Simulation summary

Crystal & Symmetry & System & Method & Result \\
\hline
In$_2$AlTeSe$_2$ & #8 & (001) in-plane biaxial strain of -3% & HSE06+D3 & maximum first-shell bond length around indium 2.784 Å; ε$_{zz}$ (z normal to the (001) plane) 1.961 % \\
GeH$_2$F$_2$ & #12 & - & DFT-HSE06 & theoretical bandgap 3.79 eV \\
HfO2 & P42/nmc & +1.6% uniaxial strain along [110], other dimensions held & GLLB-SC & electron band mass 1.01 m_e \\
NiAs-type scandium monotelluride & - & - & DFT-PBEsol & average volume per atom 24.4 Å^3/atom \\
Mn2Hg2SeTe3 & P3m1 & - & DFT-PBEsol & density 6.512 g/cm3; average distance from each atom to its closest neighbor 2.678 Å; unit-cell parameter a 4.454 Å; length of lattice vector c 14.44 Å; mean bond length between the Mn site and its 4 nearest neighbours 2.699 Å \\
MoGa & #221 & - & r²SCAN-L & average volume per atom 15.0 Å^3/atom \\
LuMoO4 & C2/c & - & DFT-r2SCAN & formation enthalpy -2.93 eV atom⁻¹ \\
Pd$_4$Ag$_2$ZnGa & #123 & in the Pd$_4$Ag$_2$ZnHg lattice & DFT-PBEsol & elastic stiffness constant C$_{33}$ 142.8 GPa; elastic stiffness constant C$_{44}$ 64.44 GPa; Poisson's ratio (Voigt–Reuss–Hill average) 0.333; longitudinal sound velocity v$_l$ (polycrystalline) 4.113 km s⁻¹; v$_t$ (polycrystal) 2.059 km s⁻¹; Debye temperature derived from elastic moduli 275.7 K \\
Mn$_2$Co$_4$AlGe & #166 & - & DFT-HSE06 & magnetization M 1.78 μB per atom \\
Ti2Au2AlIn & P-4m2 & - & DFT (LDA) & bulk elastic modulus 136 GPa \\
C6H4F8N2O6 & P-1 & -0.8% biaxial strain in the (100) plane & HSE06+D3 & unit-cell parameter a 5.026 Å; unit-cell parameter b 6.277 Å; length of lattice vector c 8.945 Å; density 2.112 g/cm3; average distance from each atom to its closest neighbor 1.259 Å; shortest bond length from O to its first coordination sphere 1.198 Å \\
TiVO4 & Pmc21 & - & DFT-HSE06 & magnetization M 0.17 μB per atom \\